Task: estimate the HSE06 ΔSCF on r²SCAN+rVV10 geometries result for a surface Zr atom (bonded to 7 O; 2.0 Å below the surface's top heavy atom; one of 6 alike) of hydroxylated m-ZrO2(-111) at a bridging OH coverage of 4.5 nm⁻² (remark: its lab check passed, but had no case like this; its calibration, in a metal, may not carry over; less sure for a transition metal in a compound).
Answer: Zr 3d5/2 CEBE (vs. vacuum, calibrated to one measured line) 186.27 eV

Q: What does PBEsol ΔSCF on r²SCAN+rVV10 geometries give for a Zr atom (in ClZr; bonded to Cl, and to 3 O of the surface) of the adsorbed product of the step O-H* + (O)2ZrCl2* → (O)3ZrCl* + HCl (earlier: ZrCl4 binds at O-H and loses Cl as HCl, then the grafted group loses Cl as HCl to another O-H) on amorphous SiO2 with 4.1 OH groups/nm² (adsorbed at an areal density of 0.69/nm²) (remark: its lab check passed, but had no case like this; one small patch, and a learned potential made the glass; the surface is metastable, as it has a lower form; its calibration, in a metal, may not carry over; the product may have lower forms; less sure for a transition metal in a compound)?
A: The Zr 3d5/2 binding energy (referenced to the vacuum level of the adsorbate-free surface, calibrated to one measured line) is 188.11 eV.